Computed values

Within r2SCAN+U+rVV10, monoclinic KMgTiBr6 [#9] is found to have a saturation magnetisation μ_0M_s of 0.041 T.
Within r2SCAN+rVV10, triclinic USeBr [#2] is found to have a saturation magnetisation μ_0M_s of 0.38 T.
rhombohedral Co3Ir2 [#166] was studied in r2SCAN, where its saturation magnetisation μ_0M_s equals 1.28 T and its degree of spin polarisation at the Fermi energy equals -62 %.
orthorhombic Li4Eu3Bi4 [#71] was studied in r2SCAN+rVV10, where its saturation magnetisation μ_0M_s equals 0.85 T and its degree of spin polarisation at the Fermi energy equals 79 %.
Within r2SCAN, triclinic Am9O16 [#2] is found to have a saturation magnetisation μ_0M_s of 1.58 T and a degree of spin polarisation at the Fermi energy of 100 %.
Within r2SCAN+U+rVV10, rhombohedral MgMnCl4 [#166] is found to have a saturation magnetisation μ_0M_s of 0.43 T.
trigonal Yb2O2Te [#164] was studied in r2SCAN, where its saturation magnetisation μ_0M_s equals 0.18 T and its degree of spin polarisation at the Fermi energy equals -91 %.
Tl2VI4Br2 [C2/m] was studied in r2SCAN+U+rVV10, where its saturation magnetisation μ_0M_s equals 0.038 T.
Within r2SCAN, tetragonal Eu2PtH4 [#139] is found to have a saturation magnetisation μ_0M_s of 1.73 T and a degree of spin polarisation at the Fermi energy of 82 %.
Within r2SCAN+U, monoclinic Na2PbUBr8 [#10] is found to have a saturation magnetisation μ_0M_s of 0.056 T.
ungemachite (K3Na8Fe(NO3)2(SO4)6·6H2O) was studied in r2SCAN+U+rVV10, where its saturation magnetisation μ_0M_s equals 0.071 T.
monoclinic Mg3PuZr2N6 [#12] was studied in r2SCAN, where its saturation magnetisation μ_0M_s equals 0.32 T.